Simulation summary

With r2SCAN, we obtain for Zr2Cu2Zn (P4/mbm, #127) a Cu–Cu nearest-neighbor distance of 2.47 angstrom, a minimum Zr–Cu interatomic distance of 2.65 angstrom and a minimum Cu–Zn interatomic distance of 2.72 angstrom.
Calculations on Na2PaUSe4 (P2/m) with r²SCAN+rVV10 yield a minimum Pa–Se interatomic distance of 2.90 angstrom, a minimum U–Se interatomic distance of 2.93 angstrom and a minimum Na–Se interatomic distance of 2.97 angstrom.
With r²SCAN+U, we obtain for SrCuNi2F8 (Cmmm, #65) a minimum Cu–F interatomic distance of 1.93 angstrom, a minimum Ni–F interatomic distance of 2.00 angstrom and a minimum Sr–F interatomic distance of 2.34 angstrom.
With r2SCAN, we obtain for Li2ScNpS4 (P2/m, #10) a minimum Sc–S interatomic distance of 2.61 angstrom, a minimum Li–S interatomic distance of 2.65 angstrom and a minimum Np–S interatomic distance of 2.76 angstrom.
With r2SCAN, we obtain for Ba2PuTaO6 (Fm-3m) a minimum Ta–O interatomic distance of 1.99 angstrom, a minimum Pu–O interatomic distance of 2.30 angstrom and a minimum Ba–O interatomic distance of 3.04 angstrom.
With r2SCAN, we obtain for RhAuZn6 (Fmmm, #69) a minimum Rh–Zn interatomic distance of 2.61 angstrom, a Zn–Zn nearest-neighbor distance of 2.66 angstrom and a minimum Au–Zn interatomic distance of 2.70 angstrom.
Calculations on C9H12N4O4S (P-1) with r²SCAN+rVV10 yield a minimum H–N interatomic distance of 1.02 angstrom, a minimum C–H interatomic distance of 1.07 angstrom, a minimum C–O interatomic distance of 1.22 angstrom, a N–N nearest-neighbor distance of 1.33 angstrom, a minimum C–N interatomic distance of 1.34 angstrom and a minimum C–S interatomic distance of 1.67 angstrom.
With r2SCAN, we obtain for AuSbOSe (P2_1, #4) a minimum Sb–O interatomic distance of 2.03 angstrom and a minimum Au–Se interatomic distance of 2.42 angstrom.
With r2SCAN, we obtain for Mg5Au2Ge (Pbam, #55) a minimum Mg–Ge interatomic distance of 2.67 angstrom and a minimum Mg–Au interatomic distance of 2.69 angstrom.
With r2SCAN, we obtain for V2Pd8Pt (C2/m) a minimum V–Pd interatomic distance of 2.65 angstrom and a minimum Pd–Pt interatomic distance of 2.73 angstrom.
With r2SCAN, we obtain for La2WCrC3 (Cm, #8) a minimum Cr–C interatomic distance of 1.95 angstrom, a minimum W–C interatomic distance of 2.06 angstrom and a minimum La–C interatomic distance of 2.51 angstrom.
Calculations on Cs3TlNp2O9 (P-3m1, #164) with r2SCAN yield a minimum Np–O interatomic distance of 1.92 angstrom, a minimum Tl–O interatomic distance of 2.74 angstrom and a minimum Cs–O interatomic distance of 3.11 angstrom.
With r²SCAN+rVV10, we obtain for Pb(H2SO4)(HSO4)2 (P-1) a minimum H–O interatomic distance of 1.00 angstrom, a minimum S–O interatomic distance of 1.43 angstrom and a minimum Pb–O interatomic distance of 2.49 angstrom.
Calculations on SrHg(SeO3)2 (R-3, #148) with r2SCAN yield a minimum Se–O interatomic distance of 1.71 angstrom, a minimum Hg–O interatomic distance of 2.43 angstrom and a minimum Sr–O interatomic distance of 2.59 angstrom.
With r2SCAN, we obtain for PoO(SeO3) (Ima2, #46) a minimum Se–O interatomic distance of 1.69 angstrom and a minimum Po–O interatomic distance of 2.07 angstrom.
With r2SCAN, we obtain for YF3 (P63/mmc) a minimum Y–F interatomic distance of 2.26 angstrom.
With r2SCAN, we obtain for Zr2Ir4P3 (P-62m, #189) a minimum Ir–P interatomic distance of 2.20 angstrom and a minimum Zr–P interatomic distance of 2.53 angstrom.
Calculations on CaAu2GaGe (P4/nmm) with r2SCAN yield a minimum Au–Ge interatomic distance of 2.49 angstrom, a minimum Au–Ga interatomic distance of 2.60 angstrom and a minimum Ca–Ge interatomic distance of 3.27 angstrom.
Calculations on TlAl3(BO3)4 (R32) with r2SCAN yield a minimum B–O interatomic distance of 1.37 angstrom, a minimum Al–O interatomic distance of 1.87 angstrom and a minimum Tl–O interatomic distance of 2.32 angstrom.
With r2SCAN, we obtain for Ir2CoGa (Fm-3m) a minimum Ir–Co interatomic distance of 2.59 angstrom and a minimum Ir–Ga interatomic distance of 2.59 angstrom.
Calculations on Ca2YGa4 (Immm, #71) with r2SCAN yield a Ga–Ga nearest-neighbor distance of 2.41 angstrom, a minimum Ca–Ga interatomic distance of 3.09 angstrom and a minimum Y–Ga interatomic distance of 3.22 angstrom.
Calculations on Zr4Cu2C (Fd-3m, #227) with r2SCAN yield a minimum Zr–C interatomic distance of 2.30 angstrom and a minimum Zr–Cu interatomic distance of 2.67 angstrom.
With r2SCAN, we obtain for B2 PrZn a minimum Pr–Zn interatomic distance of 3.21 angstrom.
Calculations on La2GeBr2 (R-3m) with r²SCAN+rVV10 yield a minimum La–Ge interatomic distance of 3.06 angstrom and a minimum La–Br interatomic distance of 3.10 angstrom.
Calculations on MgNb2O6 (C2/m) with r2SCAN yield a minimum Nb–O interatomic distance of 1.80 angstrom and a minimum Mg–O interatomic distance of 2.02 angstrom.
Calculations on Cs2Li3GaS4 (Ibam, #72) with r2SCAN yield a minimum Ga–S interatomic distance of 2.30 angstrom, a minimum Li–S interatomic distance of 2.45 angstrom and a minimum Cs–S interatomic distance of 3.62 angstrom.
Calculations on CaSnCl6 (C2/m, #12) with r²SCAN+rVV10 yield a minimum Sn–Cl interatomic distance of 2.45 angstrom and a minimum Ca–Cl interatomic distance of 2.71 angstrom.
Calculations on Cr3V(PO4)6 (P1, #1) with r²SCAN+U yield a minimum P–O interatomic distance of 1.51 angstrom, a minimum Cr–O interatomic distance of 1.80 angstrom and a minimum V–O interatomic distance of 1.82 angstrom.
Calculations on KFe3F9 (Amm2, #38) with r²SCAN+U yield a minimum Fe–F interatomic distance of 1.88 angstrom and a minimum K–F interatomic distance of 2.72 angstrom.
With r²SCAN+rVV10, we obtain for LiHgO (C2/m, #12) a minimum Li–O interatomic distance of 1.89 angstrom and a minimum Hg–O interatomic distance of 2.08 angstrom.
Calculations on NaPuMoO4(SO4) (I-4, #82) with r²SCAN+U yield a minimum S–O interatomic distance of 1.49 angstrom, a minimum Mo–O interatomic distance of 1.77 angstrom, a minimum Pu–O interatomic distance of 2.39 angstrom and a minimum Na–O interatomic distance of 2.48 angstrom.
With r2SCAN, we obtain for bixbyite-type thulium sesquisulfide a minimum Tm–S interatomic distance of 2.69 angstrom.